Calculated properties

With r²SCAN, we obtain for one hydrogen atom introduced into the amorphous Ti35Si22N43 structure (in one cell, at the highest saddle of the easiest endless path, with nearby atoms Si 1.89, Ti 2.20, Ti 2.37, Ti 2.49, Ti 2.78 Å away, without zero-point energy) (remark: not checked against measurements; for H in metallic glasses such barriers are mostly above the measured ones; a learned potential made the glass) an activation energy for permeation per atom relative to H2 gas of 0.87 eV and a diffusion activation energy E_D of 1.12 eV. Calculations on one carbon atom introduced into the amorphous TiSi structure (averaged over cells, excluding ZPE) with RPBE on rescaled r²SCAN geometries (remark: not checked against measurements; for H in metallic glasses such barriers are mostly above the measured ones; a learned potential made the glass) yield an activation energy of permeation (per atom, from diamond) of 1.41 eV and a diffusion activation energy E_D of 2.05 eV. With RPBE on rescaled r²SCAN geometries, we obtain for an extra C atom in amorphous W2N (mean over cells, without zero-point energy) (remark: not checked against measurements; for H in metallic glasses such barriers are mostly above the measured ones; a learned potential made the glass) an activation energy of permeation (per atom, from diamond) of 1.91 eV. Calculations on one hydrogen atom introduced into the amorphous WSi2 structure (averaged over cells, excluding ZPE) with RPBE on rescaled r²SCAN geometries (remark: not checked against measurements; a cell of the glass isn't fully settled; the chain of hops may not join up in DFT; for H in metallic glasses such barriers are mostly above the measured ones; a learned potential made the glass) yield an activation energy for permeation per atom relative to H2 gas of 1.13 eV and a diffusion activation energy E_D of 0.98 eV. Calculations on one oxygen atom introduced into the amorphous Ti35Si22N43 structure (in one cell, at the highest saddle of the easiest endless path, with nearby atoms Si 1.83, Ti 1.94, Ti 2.04, Ti 2.13 Å away, without zero-point energy) with r²SCAN (remark: not checked against measurements; for H in metallic glasses such barriers are mostly above the measured ones; a learned potential made the glass) yield an energy barrier to permeation per permeating atom measured from gas-phase O2 (S = 1) of -1.89 eV and a diffusion activation energy E_D of 2.04 eV. With RPBE on rescaled r²SCAN geometries, we obtain for one nitrogen atom introduced into the amorphous TiSi structure (in one cell, at the highest saddle of the easiest endless path, with nearby atoms Si 1.77, Ti 2.00, Ti 2.04, Ti 2.16, Ti 2.34 Å away, without zero-point energy) (remark: not checked against measurements; for H in metallic glasses such barriers are mostly above the measured ones; a learned potential made the glass) an activation energy for permeation per atom relative to N2 gas of 0.51 eV and a diffusion activation energy E_D of 2.17 eV. Calculations on one fluorine atom introduced into the amorphous Ta36Si14N50 structure (averaged over cells, excluding ZPE) with r²SCAN (remark: not checked against measurements; a cell of the glass isn't fully settled; for H in metallic glasses such barriers are mostly above the measured ones; a learned potential made the glass) yield an activation energy for permeation per atom relative to F2 gas of -1.36 eV and a diffusion activation energy E_D of 2.73 eV. With RPBE on rescaled r²SCAN geometries, we obtain for one boron atom introduced into the amorphous Ta2N structure (in one cell, at the highest saddle of the easiest endless path, with nearby atoms N 2.13, Ta 2.15, Ta 2.19, Ta 2.26, Ta 2.31, Ta 2.63 Å away, without zero-point energy) (remark: not checked against measurements; for H in metallic glasses such barriers are mostly above the measured ones; a learned potential made the glass) an activation energy of permeation (per atom, from α-rhombohedral B) of 1.78 eV and a diffusion activation energy E_D of 3.25 eV. With RPBE on rescaled r²SCAN geometries, we obtain for an extra O atom in amorphous Ru37Ta37N26 (in one cell, at the highest saddle of the easiest endless path, with nearby atoms Ta 1.97, Ta 1.97, Ru 2.18 Å away, without zero-point energy) (remark: not checked against measurements; an unconverged hop may be higher; for H in metallic glasses such barriers are mostly above the measured ones; a learned potential made the glass) an energy barrier to permeation per permeating atom measured from gas-phase O2 (S = 1) of -0.59 eV and a diffusion activation energy E_D of 1.80 eV. With r²SCAN, we obtain for one fluorine atom introduced into the amorphous Ti35Si22N43 structure (in one cell, at the highest saddle of the easiest endless path, with nearby atoms Ti 1.99, Ti 2.00, Si 2.40 Å away, without zero-point energy) (remark: not checked against measurements; for H in metallic glasses such barriers are mostly above the measured ones; a learned potential made the glass) an activation energy for permeation per atom relative to F2 gas of -2.05 eV and a diffusion activation energy E_D of 2.62 eV. With PBEsol on rescaled r²SCAN geometries, we obtain for one oxygen atom introduced into the amorphous Ta50Si20N30 structure (highest transition state along the easiest infinite diffusion path in a single cell, Ta neighbor distances 2.02/2.17/2.27 Å, no ZPVE) (remark: not checked against measurements; for H in metallic glasses such barriers are mostly above the measured ones; a learned potential made the glass) an energy barrier to permeation per permeating atom measured from gas-phase O2 (S = 1) of -1.30 eV. Calculations on one oxygen atom introduced into the amorphous Ta50C25N25 structure (highest transition state along the easiest infinite diffusion path in a single cell, Ta neighbor distances 1.92/2.01/2.09 Å, no ZPVE) with r²SCAN (remark: not checked against measurements; a saddle's energy may be too low, if the glass itself settled; for H in metallic glasses such barriers are mostly above the measured ones; a learned potential made the glass) yield an energy barrier to permeation per permeating atom measured from gas-phase O2 (S = 1) of -1.12 eV and a diffusion activation energy E_D of 2.53 eV. Calculations on one nitrogen atom introduced into the amorphous Ti37Al27C36 structure (in one cell, at the highest saddle of the easiest endless path, with nearby atoms Al 1.81, Al 1.89, Ti 1.89 Å away, without zero-point energy) with RPBE on rescaled r²SCAN geometries (remark: not checked against measurements; for H in metallic glasses such barriers are mostly above the measured ones; a learned potential made the glass) yield an activation energy for permeation per atom relative to N2 gas of -0.16 eV and a diffusion activation energy E_D of 1.63 eV. Calculations on an extra N atom in amorphous WSi2 (in one cell, at the highest saddle of the easiest endless path, with nearby atoms Si 1.79, Si 1.85, Si 1.99, W 2.35 Å away, without zero-point energy) with PBEsol on rescaled r²SCAN geometries (remark: not checked against measurements; for H in metallic glasses such barriers are mostly above the measured ones; a learned potential made the glass) yield an activation energy for permeation per atom relative to N2 gas of 0.95 eV and a diffusion activation energy E_D of 1.56 eV. Calculations on one hydrogen atom introduced into the amorphous Ta50N32O18 structure (averaged over cells, excluding ZPE) with PBEsol on rescaled r²SCAN geometries (remark: not checked against measurements; for H in metallic glasses such barriers are mostly above the measured ones; a learned potential made the glass) yield an activation energy for permeation per atom relative to H2 gas of 0.45 eV and a diffusion activation energy E_D of 1.10 eV. Calculations on one oxygen atom introduced into the amorphous W4N structure (in one cell, at the highest saddle of the easiest endless path, with nearby atoms W 2.00, W 2.00, W 2.10, W 2.11 Å away, without zero-point energy) with PBEsol on rescaled r²SCAN geometries (remark: not checked against measurements; for H in metallic glasses such barriers are mostly above the measured ones; a learned potential made the glass) yield an energy barrier to permeation per permeating atom measured from gas-phase O2 (S = 1) of -0.89 eV. With PBEsol on rescaled r²SCAN geometries, we obtain for one fluorine atom introduced into the amorphous WN structure (in one cell, at the highest saddle of the easiest endless path, with nearby atoms W 2.05, N 2.26, N 2.30, W 2.40, W 2.45 Å away, without zero-point energy) (remark: not checked against measurements; for H in metallic glasses such barriers are mostly above the measured ones; a learned potential made the glass) an activation energy for permeation per atom relative to F2 gas of 0.43 eV and a diffusion activation energy E_D of 2.87 eV. Calculations on one hydrogen atom introduced into the amorphous Ti37Al27C36 structure (in one cell, at the highest saddle of the easiest endless path, with nearby atoms Al 1.78, Ti 1.89, Ti 2.19 Å away, without zero-point energy) with r²SCAN (remark: not checked against measurements; for H in metallic glasses such barriers are mostly above the measured ones; a learned potential made the glass) yield an activation energy for permeation per atom relative to H2 gas of 0.57 eV and a diffusion activation energy E_D of 0.89 eV. With PBEsol on rescaled r²SCAN geometries, we obtain for one fluorine atom introduced into the amorphous TiSi structure (in one cell, at the highest saddle of the easiest endless path, with nearby atoms Ti 2.10, Ti 2.12, Ti 2.19, Si 2.28 Å away, without zero-point energy) (remark: not checked against measurements; for H in metallic glasses such barriers are mostly above the measured ones; a learned potential made the glass) an activation energy for permeation per atom relative to F2 gas of -0.96 eV. With RPBE on rescaled r²SCAN geometries, we obtain for one chlorine atom introduced into the amorphous Ti35Si22N43 structure (in one cell, at the highest saddle of the easiest endless path, with nearby atoms Ti 2.28, Si 2.48, Ti 2.53, N 2.55, N 2.60, Ti 2.63, Ti 2.68 Å away, without zero-point energy) (remark: not checked against measurements; for H in metallic glasses such barriers are mostly above the measured ones; a learned potential made the glass) an activation energy for permeation per atom relative to Cl2 gas of 2.29 eV. With RPBE on rescaled r²SCAN geometries, we obtain for one oxygen atom introduced into the amorphous WSi2 structure (in one cell, at the highest saddle of the easiest endless path, with nearby atoms Si 1.71, Si 1.77, Si 1.96, W 2.58 Å away, without zero-point energy) (remark: not checked against measurements; for H in metallic glasses such barriers are mostly above the measured ones; a learned potential made the glass) an energy barrier to permeation per permeating atom measured from gas-phase O2 (S = 1) of -0.20 eV. Calculations on one nitrogen atom introduced into the amorphous Ti42Si8N50 structure (in one cell, at the highest saddle of the easiest endless path, with nearby atoms Ti 1.89, Ti 1.99, Si 2.21 Å away, without zero-point energy) with PBEsol on rescaled r²SCAN geometries (remark: not checked against measurements; exchange with the host's own atoms wasn't searched, and may be easier; for H in metallic glasses such barriers are mostly above the measured ones; a learned potential made the glass) yield an activation energy for permeation per atom relative to N2 gas of 1.15 eV. With PBEsol on rescaled r²SCAN geometries, we obtain for one chlorine atom introduced into the amorphous Ru50Ta50 structure (averaged over cells, excluding ZPE) (remark: not checked against measurements; an unconverged hop may be higher; for H in metallic glasses such barriers are mostly above the measured ones; a learned potential made the glass) an activation energy for permeation per atom relative to Cl2 gas of 2.67 eV. Calculations on one fluorine atom introduced into the amorphous W2N structure (in one cell, at the highest saddle of the easiest endless path, with nearby atoms W 2.06, W 2.08, W 2.26, W 2.51 Å away, without zero-point energy) with RPBE on rescaled r²SCAN geometries (remark: not checked against measurements; a cell of the glass isn't fully settled; for H in metallic glasses such barriers are mostly above the measured ones; a learned potential made the glass) yield an activation energy for permeation per atom relative to F2 gas of 0.23 eV. Calculations on an extra H atom in amorphous Ni50Zr50 (in one cell, at the highest saddle of the easiest endless path, with nearby atoms Ni 1.57, Zr 2.03, Zr 2.10 Å away, without zero-point energy) with RPBE on rescaled r²SCAN geometries (remark: the same calculation in r2SCAN missed its lab check on diffusion barriers; for H in metallic glasses such barriers are mostly above the measured ones; a learned potential made the glass) yield an activation energy for permeation per atom relative to H2 gas of 0.06 eV and a diffusion activation energy E_D of 0.68 eV. Calculations on one hydrogen atom introduced into the amorphous Ir45Ta55 structure (in one cell, at the highest saddle of the easiest endless path, with nearby atoms Ir 1.70, Ta 1.86, Ta 1.86 Å away, without zero-point energy) with r²SCAN (remark: this method missed its lab check on diffusion barriers; for H in metallic glasses such barriers are mostly above the measured ones; a learned potential made the glass) yield an activation energy for permeation per atom relative to H2 gas of 0.52 eV and a diffusion activation energy E_D of 0.89 eV. Calculations on one oxygen atom introduced into the amorphous Ta4N structure (in one cell, at the highest saddle of the easiest endless path, with nearby atoms Ta 2.02, Ta 2.05, Ta 2.08, Ta 2.09 Å away, without zero-point energy) with PBEsol on rescaled r²SCAN geometries (remark: not checked against measurements; for H in metallic glasses such barriers are mostly above the measured ones; a learned potential made the glass) yield an energy barrier to permeation per permeating atom measured from gas-phase O2 (S = 1) of -2.52 eV. Calculations on one boron atom introduced into the amorphous MoN structure (averaged over cells, excluding ZPE) with PBEsol on rescaled r²SCAN geometries (remark: not checked against measurements; the chain of hops may not join up in DFT; for H in metallic glasses such barriers are mostly above the measured ones; a learned potential made the glass) yield an activation energy of permeation (per atom, from α-rhombohedral B) of 1.85 eV and a diffusion activation energy E_D of 2.67 eV. Calculations on one chlorine atom introduced into the amorphous Ta36Si14N50 structure (averaged over cells, excluding ZPE) with PBEsol on rescaled r²SCAN geometries (remark: not checked against measurements; leaves out a cell with no converged saddle; for H in metallic glasses such barriers are mostly above the measured ones; a learned potential made the glass) yield an activation energy for permeation per atom relative to Cl2 gas of 3.57 eV. Calculations on one hydrogen atom introduced into the amorphous Ti60Ni40 structure (in one cell, at the highest saddle of the easiest endless path, with nearby atoms Ni 1.63, Ni 1.65, Ti 1.93, Ti 2.22, Ti 2.32 Å away, without zero-point energy) with PBEsol on rescaled r²SCAN geometries (remark: the same calculation in r2SCAN missed its lab check on diffusion barriers; for H in metallic glasses such barriers are mostly above the measured ones; a learned potential made the glass) yield an activation energy for permeation per atom relative to H2 gas of -0.19 eV and a diffusion activation energy E_D of 0.72 eV. With PBEsol on rescaled r²SCAN geometries, we obtain for one oxygen atom introduced into the amorphous W36Si14N50 structure (in one cell, at the highest saddle of the easiest endless path, with nearby atoms Si 1.80, W 2.03, W 2.13 Å away, without zero-point energy) (remark: not checked against measurements; for H in metallic glasses such barriers are mostly above the measured ones; a learned potential made the glass) an energy barrier to permeation per permeating atom measured from gas-phase O2 (S = 1) of -0.83 eV and a diffusion activation energy E_D of 3.03 eV. Calculations on an extra O atom in amorphous Mo2C (in one cell, at the highest saddle of the easiest endless path, with nearby atoms Mo 1.96, Mo 1.99, Mo 2.16, C 2.24, Mo 2.40 Å away, without zero-point energy) with RPBE on rescaled r²SCAN geometries (remark: not checked against measurements; for H in metallic glasses such barriers are mostly above the measured ones; a learned potential made the glass) yield an energy barrier to permeation per permeating atom measured from gas-phase O2 (S = 1) of 0.56 eV and a diffusion activation energy E_D of 2.38 eV.